DFT results

Formula & Case & Method & Remark & Result \\
\hline
gaseous Rh(NH3) & name: amminerhodium & PBE0-D3(BJ)//ωB97X-D3(BJ) & not checked against measurements; more diffuse functions might bind the anion more; the ion is at best metastable & anion VDE 0.31 eV \\
gaseous InMe3(SMe2) & name: (dimethyl sulfide)trimethylindium & r2SCAN-D4//ωB97X-D3(BJ) & not checked against measurements; the ion is at best metastable & negative-ion vertical detachment energy (ion made up of loosely held fragments) 1.20 eV \\
gaseous RuOCl2 & name: dichlorooxoruthenium & r2SCAN-D4//ωB97X-D3(BJ) & not checked against measurements & anion VDE 2.88 eV \\
gaseous NiCl & name: nickel monochloride & CCSD(T)//ωB97X-D3(BJ) & not checked against measurements; a ground state's spin is unsure; not a one-electron transition, so may not be a spectrum's first strong band & anion VDE 1.52 eV \\
gaseous Si2F6 & name: hexafluorodisilane & ωB97M-V//ωB97X-D3(BJ) & not checked against measurements & anion VDE 2.27 eV \\
gaseous NiF & name: nickel monofluoride & B2GP-PLYP-D3(BJ)//ωB97X-D3(BJ) & not checked against measurements; a ground state's spin is unsure; not a one-electron transition, so may not be a spectrum's first strong band & anion VDE 1.03 eV \\
gaseous BH2(OH2) & name: aquadihydridoboron & B2GP-PLYP-D3(BJ)//ωB97X-D3(BJ) & not checked against measurements & negative-ion vertical detachment energy (ion made up of loosely held fragments) 2.72 eV \\
gaseous CoCp(CO)(NH3) & name: ammine(carbonyl)(cyclopentadienyl)cobalt & ωB97M-V//ωB97X-D3(BJ) & not checked against measurements; spin-contaminated & negative-ion vertical detachment energy (ion made up of loosely held fragments) 1.56 eV \\
gaseous MoO(acac) & name: (acetylacetonato)oxomolybdenum & B2GP-PLYP-D3(BJ)//ωB97X-D3(BJ) & not checked against measurements; spin-contaminated & anion VDE 0.95 eV \\
gaseous Zr(NH2) & name: amidozirconium & PBE0-D3(BJ)//ωB97X-D3(BJ) & not checked against measurements; an electronic state is unsure; not a one-electron transition, so may not be a spectrum's first strong band & anion VDE 0.63 eV \\
gaseous Mo(PMe3) & name: (trimethylphosphine)molybdenum & PBE0-D3(BJ)//ωB97X-D3(BJ) & not checked against measurements & anion VDE 0.06 eV \\
gaseous W(OMe)2 & name: dimethoxotungsten & PBE0-D3(BJ)//ωB97X-D3(BJ) & not checked against measurements; the ion is at best metastable & anion VDE 0.98 eV \\
gaseous Mn(MeCp)(CO)3 & name: tricarbonyl(methylcyclopentadienyl)manganese & r2SCAN-D4//ωB97X-D3(BJ) & not checked against measurements; the double hybrid and the other functionals disagree; a structure keeps a stray imaginary mode; the ion is at best metastable & anion VDE 1.18 eV \\
gaseous TiH2 & name: titanium dihydride & r2SCAN-D4//ωB97X-D3(BJ) & not checked against measurements; a ground state's spin is unsure; not a one-electron transition, so may not be a spectrum's first strong band & anion VDE 0.76 eV \\
gaseous IrBr4 & name: iridium tetrabromide & r2SCAN-D4//ωB97X-D3(BJ) & not checked against measurements & anion VDE 4.07 eV \\
gaseous FeCl & name: iron monochloride & ωB97M-V//ωB97X-D3(BJ) & not checked against measurements & anion VDE 1.80 eV \\
gaseous HfMe2 & name: dimethylhafnium & B2GP-PLYP-D3(BJ)//ωB97X-D3(BJ) & not checked against measurements & anion VDE 0.42 eV \\
gaseous WCp(CO) & name: carbonyl(cyclopentadienyl)tungsten & ωB97M-V//ωB97X-D3(BJ) & not checked against measurements; a ground state's spin is unsure; spin-contaminated; not a one-electron transition, so may not be a spectrum's first strong band; the ion may have a lower form & anion VDE 1.02 eV \\
gaseous GeMe2I2 & name: diiododimethylgermane & r2SCAN-D4//ωB97X-D3(BJ) & not checked against measurements; probably a little low, as the bonds to iodine come out too short & anion VDE 2.51 eV \\
gaseous WI6 & name: tungsten hexaiodide & r2SCAN-D4//ωB97X-D3(BJ) & not checked against measurements; probably a little low, as the bonds to iodine come out too short & anion VDE 3.78 eV \\
gaseous SiF3(Me-amd) & name: (N,N'-dimethylacetamidinato)trifluorosilane & ωB97M-V//ωB97X-D3(BJ) & not checked against measurements; the ion is at best metastable & anion VDE 1.33 eV \\
gaseous Co(CO)(NO) & name: carbonyl(nitrosyl)cobalt & B2GP-PLYP-D3(BJ)//ωB97X-D3(BJ) & not checked against measurements; not a one-electron transition, so may not be a spectrum's first strong band & anion VDE 2.25 eV \\
gaseous WCl(OH) & name: chloro(hydroxo)tungsten & B2GP-PLYP-D3(BJ)//ωB97X-D3(BJ) & not checked against measurements & anion VDE 1.64 eV \\
gaseous BH(NH3) & name: amminehydridoboron & r2SCAN-D4//ωB97X-D3(BJ) & not checked against measurements; the ion is at best metastable & negative-ion vertical detachment energy (ion made up of loosely held fragments) 0.85 eV \\
gaseous ZnEt2(OMe2) & name: (dimethyl ether)diethylzinc & ωB97M-V//ωB97X-D3(BJ) & not checked against measurements; more diffuse functions might bind the anion more; the ion is at best metastable & negative-ion vertical detachment energy (ion made up of loosely held fragments) 0.20 eV \\
gaseous RuHCl & name: chlorohydridoruthenium & r2SCAN-D4//ωB97X-D3(BJ) & not checked against measurements & anion VDE 2.20 eV \\
gaseous P(SH) & name: (sulfanyl)phosphorus & ωB97M-V//ωB97X-D3(BJ) & not checked against measurements & anion VDE 1.38 eV \\
gaseous CF3CN & name: trifluoroacetonitrile & CCSD(T)//ωB97X-D3(BJ) & not checked against measurements & anion VDE 1.01 eV \\
gaseous IrCp(CO)(PH3) & name: carbonyl(cyclopentadienyl)(phosphine)iridium & PBE0-D3(BJ)//ωB97X-D3(BJ) & not checked against measurements; the ion is at best metastable & anion VDE 1.04 eV \\
gaseous RhCp(PMe3) & name: (cyclopentadienyl)(trimethylphosphine)rhodium & PBE0-D3(BJ)//ωB97X-D3(BJ) & not checked against measurements & anion VDE 0.90 eV \\
gaseous RuOBr2 & name: dibromooxoruthenium & PBE0-D3(BJ)//ωB97X-D3(BJ) & not checked against measurements & anion VDE 3.15 eV \\
gaseous ReH & name: rhenium monohydride & ωB97M-V//ωB97X-D3(BJ) & not checked against measurements; includes a large, rough spin-orbit shift & anion VDE 0.63 eV \\